| formula | symmetry | case | functional | remark | result |
|---|---|---|---|---|---|
| lanthanum copper oxytelluride (LaCuOTe) | P4/nmm, No. 129 | - | an optimally tuned hybrid (PBE-based) | - | tuned share of exact exchange at short range 29.8 %; spread of the Wannier function that it's tuned on 3.03 Å² |
| CrSc3C4 | Immm, No. 71 | - | r²SCAN+rVV10 | - | shear modulus 137 GPa; Young's modulus 327 GPa |
| Cu2TeBr | I-42d | - | r2SCAN | - | shear modulus 10 GPa; Young's modulus 28 GPa |
| SnSb2Te4 | R-3m, No. 166 | - | HSE06 | - | calculated band gap 0.7 eV |
| Be3ZnSe4 | R3m, No. 160 | (11-20) slab | G0W0 from r²SCAN, with the vacuum from r²SCAN | - | ionisation energy by G0W0 6.71 eV; electron affinity by G0W0 3.00 eV |
| Sn2CdBeAs4 | I-42m, No. 121 | - | r²SCAN+rVV10 | - | lattice thermal conductivity in its best direction at 300 K by the Boltzmann equation in r2SCAN 14.97 W/(m K); rise in the lattice thermal conductivity in r2SCAN with dispersion forces at 300 K with one isotope of each element 4.0 % |
| Sc2SbP | P63/mmc, No. 194 | - | r²SCAN+rVV10, with independent particles | - | film's extinction coefficient k at 193 nm 2.03; film's refractive index n at 193 nm 1.73 |
| In2CuPSe2 | I-4m2, No. 119 | - | HSE06+D3 | - | magnetic moment 0.0 μB per atom |
| ZnSiSb2 | I-42d | - | r2SCAN | - | density 5.10 g/cm³; energy above competing phases 45 meV/atom; cohesive energy 2.84 eV/atom |
| In4Se3S | P63mc, No. 186 | - | Boltzmann equation in r²SCAN+rVV10 | - | share of the lattice thermal conductivity that is tunnelling between modes at 300 K by the Boltzmann equation in r2SCAN 0.57 %; ratio of the best direction's lattice thermal conductivity to the worst's at 300 K by the Boltzmann equation in r2SCAN 13.12; lattice thermal conductivity in its worst direction at 300 K by the Boltzmann equation in r2SCAN 0.85 W/(m K); mean width of the phonons, as a share of their frequency, at 300 K by the Boltzmann equation in r2SCAN 0.80 %; mean lattice thermal conductivity at 300 K by the Boltzmann equation in r2SCAN 7.68 W/(m K) |
| Ga8CoTb2 | P4/mmm, No. 123 | - | r2SCAN | - | shear modulus 56 GPa; Young's modulus 138 GPa |
| ThCr2Si2-type Co2LaSi2 | I4/mmm, No. 139 | - | r2SCAN | - | shear modulus 75 GPa; Young's modulus 184 GPa |
| NiYGeSi | Cmcm, No. 63 | - | r2SCAN | - | formation energy -0.8 eV per atom |
| As2Te2Se | R-3m | - | r2SCAN | - | electronic permittivity 32.89 |
| Ag5Cl7 | P-1 | - | r²SCAN with spin-orbit coupling | - | band gap by r2SCAN with spin-orbit coupling 0.00 eV |
| ZrSc4N5 | Immm, No. 71 | - | r2SCAN | - | shear modulus 174 GPa; Young's modulus 414 GPa |
| ZnSr3Na3 | Imm2, No. 44 | - | r2SCAN | - | calculated band gap 0.0 eV |
| Al3AgAs2Te2 | P-4m2, No. 115 | - | an optimally tuned hybrid (PBE-based) | - | tuned share of exact exchange at short range 35.7 %; spread of the Wannier function that it's tuned on 3.03 Å² |
| SnBi2Te4 | R-3m, No. 166 | - | AMSET without the carriers' screening of phonons (r²SCAN's bands fitted to HSE06's, with spin-orbit coupling) | - | Seebeck coefficient with 10¹⁹ electrons per cm³ at 600 K by AMSET 28 μV/K; rate at which polar phonons scatter electrons in the pure crystal at 600 K 76.1 per ps; share of polar phonons in the pure crystal's scattering of electrons at 600 K 87 %; conductivity with 10¹⁹ electrons per cm³ at 600 K by AMSET 396 S/cm |
| GaFeMn4 | Amm2, No. 38 | - | r2SCAN | the magnetic order is undecided | largest atomic moment 3.70 μB; magnetisation 0.00 T; size of the spin polarisation at Fermi level 0.00 %; lead of parallel spins over the best other order -71 meV per magnetic atom |
| Ag2SbSe3 | Pnma, No. 62 | (112) slab | r²SCAN+rVV10 | - | work function 5.1 eV |
| Na3Cd5 | I-4m2 | (114) surface | r²SCAN+rVV10 | - | work function 2.9 eV |
| VNb8 | I4/mmm, No. 139 | - | r2SCAN | - | density 8.30 g/cm³; energy above competing phases 22 meV/atom; states at Fermi level 1.33 per eV per atom |
| BeHCl | C2/m | - | r²SCAN+rVV10 | - | magnetic moment 0.0 μB per atom |